{"compound": "ZrCrAl6", "space_group": "P4/mmm", "method": "MACE-MPA-0 (machine-learned potential)", "lowest optical phonon at the zone centre (negative if imaginary) [cm⁻¹]": 144.5}
{"compound": "SrCaTe4", "space_group": "P4/nbm", "method": "DFT-PBEsol", "lowest optical phonon at the zone centre (negative if imaginary) [cm⁻¹]": 24.81}
{"compound": "SrPd2CdAl", "space_group": "I-4m2", "method": "PET-OMat-S (machine-learned potential)", "lowest optical phonon at the zone centre (negative if imaginary) [cm⁻¹]": 66.17}
{"compound": "Sc6Cu2ZnAg3", "space_group": "I4mm", "method": "DFT (r2SCAN)", "lowest optical phonon at the zone centre (negative if imaginary) [cm⁻¹]": 27.07}
{"compound": "BaCuSeO6", "space_group": "P312", "method": "MACE-MPA-0 (machine-learned potential)", "lowest optical phonon at the zone centre (negative if imaginary) [cm⁻¹]": 77.09}
{"compound": "OsN₃O₃Br", "space_group": "#186", "method": "rVV10", "lowest optical phonon at the zone centre (negative if imaginary) [cm⁻¹]": 23.64}
{"compound": "LiAlC4N4", "space_group": "P-43m", "method": "DFT-PBEsol", "lowest optical phonon at the zone centre (negative if imaginary) [cm⁻¹]": 55.94, "mean electronic relative permittivity": 2.005, "long-wavelength refractive index (mean over directions)": 1.416, "birefringence (extraordinary less ordinary index)": 0.000}
{"compound": "CsTlLi₂Br₄", "space_group": "#121", "method": "SOGGA", "lowest optical phonon at the zone centre (negative if imaginary) [cm⁻¹]": 29.55}
{"compound": "Ag₇Ni₃", "space_group": "#12", "method": "MACE-MPA-0 (machine-learned potential)", "lowest optical phonon at the zone centre (negative if imaginary) [cm⁻¹]": 53.64}
{"compound": "ZrTa2Fe3", "space_group": "P4/mmm", "method": "PET-OMat-S (machine-learned potential)", "lowest optical phonon at the zone centre (negative if imaginary) [cm⁻¹]": 67.12}
{"compound": "Rb₂BaZn₂S₄", "space_group": "#12", "method": "DFT-PBEsol", "lowest optical phonon at the zone centre (negative if imaginary) [cm⁻¹]": 45.91}
{"compound": "Y₄SiGeS₂", "space_group": "#65", "method": "PET-OMat-S (machine-learned potential)", "lowest optical phonon at the zone centre (negative if imaginary) [cm⁻¹]": 99.90}
{"compound": "Y₂ScAlO₆", "space_group": "#148", "system": "under uniaxial strain of +1.6% in the [0001] direction", "method": "DFT-PBEsol", "lowest optical phonon at the zone centre (negative if imaginary) [cm⁻¹]": 119.2, "mean electronic relative permittivity": 4.478, "long-wavelength refractive index (mean over directions)": 2.116, "birefringence (extraordinary less ordinary index)": -0.130}
{"compound": "Si₅Ge₆C", "space_group": "#156", "method": "PET-OMAD-S (machine-learned potential)", "lowest optical phonon at the zone centre (negative if imaginary) [cm⁻¹]": 46.80}
{"compound": "C5H10N2NiO8", "space_group": "P-1", "method": "BEEF-vdW", "lowest optical phonon at the zone centre (negative if imaginary) [cm⁻¹]": 45.72}
{"compound": "Y4Hf3Zr3O18", "space_group": "Cm", "method": "MACE-MPA-0 (machine-learned potential)", "lowest optical phonon at the zone centre (negative if imaginary) [cm⁻¹]": -174.4}